Sr3Mg2 (P4/mmm), (110) surface, 11.8 Å film; GGA-PBEsol; density of states N(E) averaged over approximately E_F ± 0.2 eV 1.099 states/eV per atom
Ti3Cu (P4/mmm); r²SCAN; density of states N(E) averaged over approximately E_F ± 0.2 eV 0.851 states/eV per atom; average electron speed at the Fermi level 2.156 10⁵ m/s
Ca2PdAu (Fm-3m); r2SCAN+SOC; density of states N(E) averaged over approximately E_F ± 0.2 eV 0.494 states/eV per atom; average electron speed at the Fermi level 6.230 10⁵ m/s
NbV2Ga2, slab cut parallel to the (001) plane, film thickness ca. 10 Å, Miller indices {110} in the underlying tetragonal lattice, Ta substitution at the outermost V positions; GGA-PBEsol; density of states N(E) averaged over approximately E_F ± 0.2 eV 0.828 states/eV per atom